1. 4H-silicon carbide, Si vacancy, 4H structure, k site of the Si sublattice, defect charge +2, 1e20 defects per cm³, phonon-carrier scattering excluded, isotropic average: r2SCAN + T-matrix and Boltzmann transport (remark: this method missed its lab check on dopants that give free carriers; the defect's scattering is probably a little low; the change in the bonds probably reaches beyond the atoms calculated; rough, as its electronic state depends on the k-points; a lower structure may have been missed; this charge state may not be the stable one; sensitive to a small gap between the defect's levels) lattice thermal conductivity at 300 K (free paths limited by boundaries to 20 nm) 20.8 W/(m K), lattice thermal conductivity at 300 K (free paths limited by boundaries to 100 nm) 38.4 W/(m K), lattice thermal conductivity at 300 K (free paths limited by boundaries to 1000 nm) 65.7 W/(m K)